r2SCAN+rVV10 gives Hg(IO3)2 in P21/c, no. 14 a ΔHf of -0.39 eV/atom.

an optimally tuned hybrid with spin-orbit coupling gives NaBi2O2Cl3 in I4/mmm, no. 139 a calculated VBM–CBM gap of 4.18 eV.

HSE06 predicts that KLi3Se2 in C2/m, no. 12 has a calculated direct gap Eg^dir of 3.55 eV.

r2SCAN+rVV10, for the best-conducting or the mean polarisation gives Lu2SnC in P63/mmc, no. 194 a threshold energy for interband transitions to give ε″ = 1 (most conductive or averaged polarisation) of 0.86 eV and a lowest plasmon energy (best-conducting or mean polarization) of 15.50 eV.